Computed values

HfZrO4 (hafnium zirconium oxide) (Pc, no. 7), C_{O}–H_{i} center, on the O site with 1 Hf + 2 Zr neighbours at a mean 2.11 Å, net spin 0 μB at charge +3 and 1 μB at charge +2, in a metastable form at charge +2 / HISS (remark: it has rearranged away from the named sites; one charge is never the lowest (negative U); the host also self-traps holes; such values missed their lab check) / vertical emission energy if radiative (hole capture at charge +2): 0.75 eV / vertical photoionization energy (hole release from charge +3): 6.14 eV
wurtzite GaN, Li_{Ga}–S_{N} center, net spin 2 μB at charge +1 and 1 μB at charge 0 / HISS (remark: such values missed their lab check) / vertical emission energy if radiative (electron capture at charge +1): 2.48 eV / vertical photoionization energy (hole release from charge +1): 1.58 eV
zinc-blende SiGe (F-43m), vacancy of Si next to interstitial H, an ordered alloy, net spin 2 μB at charge -1 and 1 μB at charge -2 / DD-r2SCAN (remark: the spin is unsure; such values missed their lab check) / vertical emission energy if radiative (electron capture at charge -1): 0.09 eV / vertical photoionization energy (electron release from charge -2): 0.39 eV / vertical emission energy if radiative (hole capture at charge -2): 0.70 eV / vertical photoionization energy (hole release from charge -1): 1.01 eV
diamond cubic Si, Bi_{Si}–Te_{Si} center, net spin 1 μB at charge +2 and 0 μB at charge +1 / DD-r2SCAN (remark: one charge is never the lowest (negative U); it has rearranged away from the named sites; the pair isn't bound at some charges; such values missed their lab check) / vertical emission energy if radiative (electron capture at charge +2): 0.62 eV / vertical photoionization energy (hole release from charge +2): 0.53 eV
hexagonal La2O3 (P-3m1, no. 164), Sb_{La}, net spin 1 μB at charge -1 and 0 μB at charge -2, in a metastable form at charge -1 / HSE (remark: one charge is never the lowest (negative U); such energies were too low in their lab check) / vertical emission energy if radiative (electron capture at charge -1): 0.95 eV / vertical photoionization energy (electron release from charge -2): 3.02 eV
beta-Si3N4 (P63/m), O on N's site next to a vacancy of N, on the N site with 3 Si neighbours at a mean 1.73 Å and the N site with 3 Si neighbours at a mean 1.74 Å, net spin 0 μB at charge 0 and 1 μB at charge -1, in a metastable form at charge -1 / HISS (remark: such values missed their lab check) / vertical emission energy if radiative (electron capture at charge 0): 0.49 eV / vertical photoionization energy (electron release from charge -1): 2.56 eV / vertical emission energy if radiative (hole capture at charge -1): 4.07 eV / vertical photoionization energy (hole release from charge 0): 6.13 eV
ZB GaAs, Be_{Ga}–v_{As} center, net spin 1 μB at charge +1 and 0 μB at charge 0, in a metastable form at charge +1 and 0 / DD-r2SCAN (remark: one charge is never the lowest (negative U); such values missed their lab check) / vertical emission energy if radiative (electron capture at charge +1): 0.48 eV / vertical photoionization energy (hole release from charge +1): 0.86 eV
baddeleyite-type HfO2, W_{i}, net spin 0 μB at charge +6 and 1 μB at charge +5 / r²SCAN (remark: an unsure charge correction; such energies were too low in their lab check) / vertical emission energy if radiative (electron capture at charge +6): 3.34 eV